Computed values

Gd2MgZrO6 [P21/c] was studied in DFT (r2SCAN) (remark: without LO-TO splitting), where its highest zone-center phonon equals 675 cm⁻¹.

Within r²SCAN+rVV10, Zr(BH4)2F2 [Fmm2] is found to have a formation energy of -0.9 eV per atom.

Within DFT (r2SCAN), W9Tc11Zn3Si37 [P4] is found to have a shear modulus of 161 GPa and a Young's modulus of 391 GPa.

Within r²SCAN+rVV10, KY2PTe2 [P-3m1] is found to have a volume of 30 Å³ per atom.

Lu3ScO6 [R-3] was studied in DFT (r2SCAN), where its magnetic moment equals 0.0 μB per atom.

Within hybrid DFT (HSE06), Bi13O20 [I23] is found to have a formation energy of -1.1 eV per atom.

Within r²SCAN+U, La7Ni8InO16(O2)8 [P1] is found to have a volume of 13 Å³ per atom.

Within DFT (r2SCAN), β-MoB2(01-15) surface [R-3m] is found to have a surface energy of 2.9 J/m².